Calculated properties

| formula | space group | case | theory | remark | result |
|---|---|---|---|---|---|
| wurtzite AlN | P63mc | Mg on Al's site next to Mg on Al's site, charge -1, spin 1/2, about Cs symmetry | DD-PBE0 on HSE06 geometries | - | net spin on all the Al atoms 0.00 electrons; net spin on all the Mg atoms 0.03 electrons; net spin on all the N atoms 0.97 electrons |
| α-Al2O3 | R-3c | F on O's site next to Zr on Al's site, charge -1, spin 1/2, about C1 symmetry | DD-PBE0 on HSE06 geometries | - | net spin on all the Al atoms 0.14 electrons; net spin on all the F atoms 0.06 electrons; net spin on all the O atoms 0.20 electrons; net spin on all the Zr atoms 0.60 electrons |
| ZrHfO4 | #7 | nitrogen-aluminum pair (N_{O}–Al_{Hf}), polar orthorhombic, layer-by-layer Hf/Zr ordering on (001), defect charge -1, total spin 1/2, O site (nearest neighbors: 2 Hf + 1 Zr, avg. 2.11 Å), defect point group ≈ C1 | HSE06 | this charge is never the stable one | net spin on all the Al atoms 0.00 electrons; net spin on all the Hf atoms 0.00 electrons; net spin on all the N atoms 0.87 electrons; net spin on all the O atoms 0.15 electrons; net spin on all the Zr atoms -0.01 electrons |
| diamond cubic Si | #227 | selenium-aluminum pair (Se_{Si}–Al_{Si}), 0 charge state, S = 1/2, near-C3v symmetry | DD-PBE0 on HSE06 geometries | probably depends on the cell's size | net spin on all the Al atoms 0.02 electrons; net spin on all the Se atoms 0.04 electrons; net spin on all the Si atoms 0.94 electrons |
| Si2N2O | #36 | nitrogen-aluminum pair (N_{O}–Al_{Si}), spin-1 center in the 0 charge state, symmetry close to C1 | HSE06 | - | net spin on all the Al atoms -0.01 electrons; net spin on all the N atoms 1.98 electrons; net spin on all the O atoms 0.02 electrons; net spin on all the Si atoms 0.01 electrons |
| diamond (C) | - | sulfur-aluminum pair (S_{C}–Al_{C}), net charge 0, electron spin 1/2, roughly Cs local symmetry | r2SCAN on HSE06 geometries | - | net spin on all the Al atoms 0.00 electrons; net spin on all the C atoms 0.69 electrons; net spin on all the S atoms 0.31 electrons |
| cubic Y2O3 | #206 | hafnium-aluminum pair (Hf_{Y}–Al_{Y}), defect charge 0, S = 1/2, Y positions (6 × O, d_avg = 2.28 Å) and (6 × O, d_avg = 2.28 Å), ~C1 point symmetry | DD-PBE0 on HSE06 geometries | - | net spin on all the Al atoms 0.00 electrons; net spin on all the Hf atoms 0.00 electrons; net spin on all the O atoms 0.38 electrons; net spin on all the Y atoms 0.61 electrons |
| hexagonal La2O3 | #164 | vacancy-aluminum pair (V_{O}–Al_{La}), -2 charge state, total spin 1, O site with 4 bonds to La averaging 2.39 Å, approximate point group C1 | HSE06 | the ground state is unsure; probably depends on the cell's size | net spin on all the Al atoms 0.01 electrons; net spin on all the La atoms 1.14 electrons; net spin on all the O atoms 0.85 electrons |
| m-HfO2 | - | niobium-aluminum pair (Nb_{Hf}–Al_{Hf}), spin-1/2 center with charge +1 and roughly C1 symmetry | PBEsol on HSE06 geometries | a lower, rearranged state exists | net spin on all the Al atoms -0.01 electrons; net spin on all the Hf atoms -0.03 electrons; net spin on all the Nb atoms 0.00 electrons; net spin on all the O atoms 1.04 electrons |
| rutile SnO2 | - | niobium-aluminum pair (Nb_{Sn}–Al_{Sn}), net charge +1, electron spin 1/2, roughly Cs local symmetry | HSE06 | - | net spin on all the Al atoms -0.01 electrons; net spin on all the Nb atoms 0.00 electrons; net spin on all the O atoms 1.02 electrons; net spin on all the Sn atoms -0.01 electrons |
| m-ZrO2 | - | nitrogen-aluminum pair (N_{O}–Al_{Zr}), defect charge +3, S = 1/2, O position (3 × Zr, d_avg = 2.09 Å), ~C1 point symmetry | DD-PBE0 on HSE06 geometries | - | net spin on all the Al atoms 0.01 electrons; net spin on all the N atoms 0.55 electrons; net spin on all the O atoms 0.40 electrons; net spin on all the Zr atoms 0.04 electrons |